Simulation summary

We ran HSE06 on r2SCAN geometries on Mn-on-Ga substitution at the As-core perfect 60° dislocation of gallium arsenide (F-43m, no. 216) (Burgers vector 1/2⟨110⟩, line along ⟨110⟩, glide plane (111), core structure: glide set, with a 5/7 ring and a single period, one defect per 16.0 Å of line) (remark: the same calculation in r2SCAN missed its lab check in Si) and found that its dislocation binding energy of the defect with charge 0, positive if attractive is 0.83 eV.
We ran HSE06 on r2SCAN geometries on Ge on Si's site at the threading edge (a-type) dislocation in SiC (P63mc) (4H polytype, Burgers vector 1/3⟨11-20⟩, line along [0001], glide plane (1-100), lowest core structure found, one defect per 10.1 Å of line) (remark: the same calculation in r2SCAN missed its lab check in Si; may not be converged with the cell's size; a better reconstructed core would probably bind less) and found that its dislocation binding energy of the defect with charge 0, positive if attractive is 0.60 eV.
We ran HSE06 on r2SCAN geometries on Ru_Si at the 30° Shockley partial in silicon (Fd-3m, no. 227) (Burgers vector 1/6⟨112⟩, line along ⟨110⟩, glide plane (111), core structure: glide set, with its core atoms paired along the line, one defect per 15.4 Å of line) (remark: the same calculation in r2SCAN missed its lab check) and found that its dislocation binding energy of the defect with charge 0, positive if attractive is 0.19 eV.